## amorphous InGaZnO4 (cooled at 3 K/ps), O atom (bonded to 1 In, 1 Ga and 1 Zn; 3.47 Å from the defect) at interstitial H (charge -1; as a hydroxyl; nearest metals Ga at 2.4 Å, Ga at 2.5 Å, Zn at 2.5 Å, Ga at 2.6 Å and In at 2.7 Å)
r2SCAN results
remark: such values missed their lab check; a learned potential made the glass; metals trap two of the electrons, and in HSE06 such forms are almost never as stable as charge +1; includes a lasting rearrangement of the glass
¹⁷O quadrupolar coupling constant C_Q: -4.62 MHz
EFG asymmetry parameter η: 0.76

## bare monoclinic HfO2(-111), etch step *Hf + *OH + HBr(g) → *Hf-Br + H2O(g) (HBr turning OH into H2O; once the site has reacted with 1 HBr), 1.31 nm² cell
RPBE//r2SCAN+rVV10 results
remark: not checked against measurements; other bonds change too
net reaction energy including product desorption, relative to the separated reactants: 0.03 eV
product desorption energy: 0.19 eV

## H-terminated Si(111) with one H per top-layer Si atom, etch step (*Si)SiH3 + HCl(g) → *SiH + SiH3Cl(g) (HCl breaking the last Si-Si back bond), simulation cell with a 1.15 nm² cross-section parallel to the surface
transition-state theory on RPBE//r2SCAN+rVV10 results
remark: r2SCAN+rVV10 missed its lab check on barriers
log10(rate/s⁻¹) per free site, from the gas at 1 Torr and 25 °C: -25.6
log10(rate/s⁻¹) per free site, from the gas at 1 Torr and 250 °C: -13.6
log10(rate/s⁻¹) per free site, from the gas at 1 Torr and 600 °C: -7.2

## H-covered Ru(0001) (θ = 1 ML, fcc sites), surface Ru atom (bonded to H and 12 Ru; 2.1 Å below the adsorbate-free surface's top heavy atom; one of 3 alike) beside adsorbed atomic S, surface coverage 0.99 nm⁻²
RPBE ΔSCF on r2SCAN+rVV10 geometries results
Ru 3d5/2 core-electron binding energy (CEBE) from EF on a scale anchored to one measured line: 280.06 eV
ΔEB(Ru 3d5/2) relative to the substrate line: 0.06 eV

## gas-phase dissociation SiF2(NMe2)⁺ → SiF(NMe2) + F⁺
ωB97M-V//ωB97X-D3(BJ) results
remark: not checked against measurements
dissociation energy at 0 K: 14.73 eV

## I atom elimination from MoOClI upon gas-phase electron capture to leave the MoOCl⁻ anion
CCSD(T)//ωB97X-D3(BJ) results
remark: not checked against measurements; some of this molecule's thresholds have a large triples correction; a ground state's spin is unsure
thermochemical onset at 0 K: 1.52 eV

## monoclinic (P21/c) HfO2 with uncompensated vacancies on 4.69% of the O sites, stress-free, Hf32O61 cell
HSE06 results
remark: not checked against measurements
theoretical band gap Eg (counting any defect levels): 1.79 eV

## SrPt5 (P6/mmm), structure optimized with r2SCAN
HSE06 results
ballistic conductance per unit area across the (0001) plane: 0.677 ×10¹⁵ S/m²
ballistic conductance per unit area across the (10-10) plane: 0.481 ×10¹⁵ S/m²
ballistic conductance per unit area across the (11-20) plane: 0.492 ×10¹⁵ S/m²
ballistic conductance per unit area across the (10-11) plane: 0.658 ×10¹⁵ S/m²

## cubic In2O3, Cu(In) center, S6-symmetric In site, neutral, 2 unpaired electrons, 1e20 defects/cm³, 300 K, relaxation-time approximation
HSE06 (partly with r2SCAN force constants) + T-matrix and Boltzmann transport results
remark: the same calculation in r2SCAN missed its lab check; leaves out scattering by the defect's spin or reorientation
frequency at which the cumulative κL reaches 50% of its total: 1.5 THz
MFP at the 50% point of the phonon thermal conductivity accumulation function: 120 nm

## hydrogen-passivated germanium (110) surface outside the reaction site, reaction Cl* + H* → HCl(g) (recombinative desorption) at two bonded surface atoms (Ge-Cl and Ge-H), cell cross-section 1.36 nm² parallel to the surface
HSE06-D3(BJ)//r2SCAN+rVV10 results
remark: r2SCAN+rVV10 missed its lab check on barriers
forward activation energy: 2.04 eV
reverse barrier height with respect to the products in their adsorbed state: 0.23 eV
overall barrier height, largest energy difference between any state and a later, higher one, counting desorption: 2.13 eV

## AlN (wurtzite), Ca content 8.33% and Zr content 8.33% of cation sites, film orientation (0001), 0% biaxial strain, Al40Ca4Zr4N48 simulation cell, one quasi-random structure
r2SCAN+rVV10 results
V per cation: 22.47 Å^3
c/a: 1.574
⟨u⟩: 0.3866
σ∥ (mean in-plane stress, tensile positive): 0.0 GPa

## freestanding ZrO2 membrane with (210) faces and 3 cation layers, derived from the antipolar orthorhombic Pbca polymorph, Miller indices referred to a 10.1 × 5.3 × 5.1 Å cell, clean surface
HSE06 on r2SCAN+rVV10 geometries results
remark: not checked against measurements; it may have no barrier to the lower form; only metastable
surface energy γ (mean of both faces): 1.69 J m⁻²
energy measured from that of the bulk P21/c monoclinic structure: 1354.1 meV per cation
vacuum-level difference ΔE_vac between the two sides (absolute value): 0.27 eV

## Si0.5Ge0.5(100)(2×1) surface with one hydrogen atom bonded to each end of every dimer, C atom (in C2H5Zn; bonded to 2 H, C and Zn) of reacted ZnEt2 (split into C2H5Zn (on Ge) and C2H5 (on Si)), surface coverage 0.82 nm⁻²
HSE06 ΔSCF on r2SCAN+rVV10 geometries results
remark: not checked against measurements; one random arrangement of the alloy; other products may be lower; a charge-transfer final state, so the main line may lie higher
core-level C 1s binding-energy shift (relative to C bonded to 2 H, C and Zn in gaseous ZnEt2): -0.88 eV

## reaction SiCl2CH3* → SiClCH3* + Cl* on Si-terminated ZrSi2(021) (axes c < a < b)
harmonic transition-state theory on rev-vdW-DF2 results
remark: this method missed its lab check on barriers; the barrier may be too low, as DFT didn't follow the whole path
log10 kf(200 °C) in s⁻¹: 8.5
log10 kf(300 °C) in s⁻¹: 9.2
log10 kf(400 °C) in s⁻¹: 9.7
log10(k_rev/s⁻¹) at 300 °C, per site at unit coverages: 4.3

## a-SiO2 (4.1 OH/nm²), reaction O-H* + WCl5 → O-WCl4* + HCl at a full inhibitor layer of (dimethylamino)trimethylsilane (bound by SiMe3(NMe2) + H* → SiC3H9* + C2H7N; 2.8 per nm²), less one molecule per cell,, lateral cell area 1.45 nm², under 10 Pa of gas
transition-state theory on r2SCAN+rVV10 results
remark: not checked against measurements; from a constrained structure, not a true saddle; one patch of a glass that a learned potential made; the slab has a lower form; with estimated vibrations
Arrhenius activation energy of the reaction from the adsorbed state at 400 °C: 0.67 eV
log10 of the pre-exponential factor for the reaction from the adsorbed state in s⁻¹ at 400 °C: 13.2
base-10 logarithm of the unimolecular rate constant from the adsorbed state in s⁻¹ at 400 °C: 8.2
log10(k_rev/s⁻¹) at 400 °C: 10.2
log10 of the reaction probability per impingement at T = 400 °C: -3.2

## aqueous half-reaction [RuO4]⁻ + H2O + H⁺ + e⁻ ⇌ [RuO3(OH)(H2O)]⁻
ωB97M-V/SMD//B3LYP-D4 with no outer waters results
remark: this method missed its lab check; the method's mean absolute error on like measurements is 0.49 V
standard half-cell reduction potential versus SHE: 1.25 V

## surface reaction Al(C2H5)3(ads) + ScBr3(ads) → Al(C2H5)3Br(ads) + ScBr2(ads) on Al/Sc-terminated Al3Sc(111)
harmonic transition-state theory on rev-vdW-DF2 results
remark: this method missed its lab check on barriers; the saddle is only one stage's, and another may be higher; DFT didn't follow the whole path
log10 of the site-normalized forward rate constant in s⁻¹ at unit coverages, 200 °C: -4.1
log10 of the site-normalized forward rate constant in s⁻¹ at unit coverages, 300 °C: -1.4
log10 of the site-normalized forward rate constant in s⁻¹ at unit coverages, 400 °C: 0.5
log10(k_rev/s⁻¹) at 300 °C, per site at unit coverages: 7.5

## elementary step MoO(NH)* → Mo(NH)* + O* on β-Mo2N(001) (Mo/N termination)
RPBE//rev-vdW-DF2 results
remark: this method puts whole depositions too far uphill; the program warned about an electronic state
reaction energy E_rxn, non-interacting separate adsorbates: 1.76 eV

## gas-phase dissociative electron attachment e⁻ + InMe(iBu) → In(iBu)⁻ + CH3
ωB97M-V//ωB97X-D3(BJ) results
remark: not checked against measurements
thermochemical onset at 0 K: 0.99 eV

## removal of one neutral bromine atom from InBr2⁺ in vacuum to leave InBr⁺
ωB97M-V//ωB97X-D3(BJ) results
remark: not checked against measurements
dissociation energy at 0 K: 2.80 eV

## (2×2)-O_fcc/Ir(111) at θ_O = 0.25, C atom (bonded to 2 C and 2 Co) of intact adsorbed dicobalt hexacarbonyl tert-butylacetylene, surface coverage 0.98 nm⁻²
r2SCAN+rVV10 results
remark: at best metastable, as a reacted form is lower
smallest bonded C–C distance: 1.38 Å
maximum C–C bond length: 1.52 Å
distance from C to its nearest bonded Co neighbour: 1.96 Å
largest bonded C–Co distance: 1.98 Å
height above the topmost non-hydrogen atom of the adsorbate-free surface: 2.3 Å

## interstitial H in the +1 charge state bonded to N at a (10-10) 180° domain wall in wurtzite-phase GaN, IDB* (zigzag) domain wall, total defect charge q = +1, one per 99 Å² of wall area, no bowing or kinks during wall motion
r2SCAN on r2SCAN+rVV10 geometries results
remark: not checked against measurements
total barrier to moving the same area of domain wall with no defect present: 3.418 eV

## clean TiN(100), reaction [C5H7O2]* + Ru(dmbd)(CO)3 → [C5H7O2]Ru(dmbd)(CO)2* + CO (Ru(dmbd)(CO)3 = tricarbonyl(2,3-dimethylbutadiene)ruthenium) at a full inhibitor layer of acetylacetone (enol) (bound by Hacac → C5H7O2* + ½ H2; 3.4 per nm²), lateral cell area 1.78 nm², under 10 Pa of gas
transition-state theory on r2SCAN+rVV10 results
remark: not checked against measurements; from a constrained structure, not a true saddle; its electronic state is in doubt; the final products' energy is unknown; with estimated vibrations
base-10 logarithm of the per-site net rate in s⁻¹ at 150 °C, assuming no competing reactions: -61.3
base-10 logarithm of the per-site net rate in s⁻¹ at 250 °C, assuming no competing reactions: -50.2
base-10 logarithm of the per-site net rate in s⁻¹ at 350 °C, assuming no competing reactions: -42.7

## amorphous In-Ga-Zn-O (In:Ga:Zn = 2:1:2), In atom (neighbours O at 2.11, 2.11, 2.19, 2.21, 2.23 and 2.59 Å; nearest metal Zn at 2.94 Å; 4.19 Å from the defect) at an O vacancy (charge +1; the missing O was bonded to 2 In and 1 Ga; nearest metals In at 1.7 Å, In at 2.1 Å, Ga at 2.1 Å, Ga at 3.2 Å and Zn at 3.4 Å)
r2SCAN results
remark: a learned potential made the glass; it may ionize in a larger cell; this form is never the stable one in HSE06
s-channel spin population in the atom's projector augmented-wave sphere: 0.002 electrons
spin-up minus spin-down p occupancy of the atom's PAW sphere: 0.000 electrons
local d spin magnetization in the PAW sphere: 0.000 electrons